Computed values

Task: estimate the DFT-r2SCAN result for ScMg2Ni in Cmcm.
Answer: B0 57 GPa

Task: estimate the DFT-HSE06 result for SmDyAl2O6 in Pmn21 (remark: 4f levels left out).
Answer: calculated electronic band gap 6.9 eV